Computed values

| Formula | Symmetry | System | Method | Remark | Formation energy [eV/atom] |
|---|---|---|---|---|---|
| TaTe2 | P6_3/mmc | - | PBE+D3(BJ) | - | -0.31 |
| GeBiSbSe4 | R3m | - | vdW-DF-C09 | - | -0.10 |
| NaGaZr2O6 | P4/mmm | - | GGA-PBEsol | - | -2.24 |
| Sc3InN4 | C2/m | C2/m order with 46% unlike pairs | PW91 | doubtful: it includes the strain energy of another functional's geometry | -1.58 |
| NbCrSi | P-62m | - | WC | - | -0.52 |
| AlIn2GaO6 | R3 | - | vdW-DF-cx | doubtful: it includes the strain energy of another functional's geometry | -2.12 |
| In2Ga2P2SbAs | P1 | - | LDA | doubtful: it includes the strain energy of another functional's geometry | -0.20 |
| SrCaHf2O6 | P4/mmm | - | GGA-PBEsol | - | -3.31 |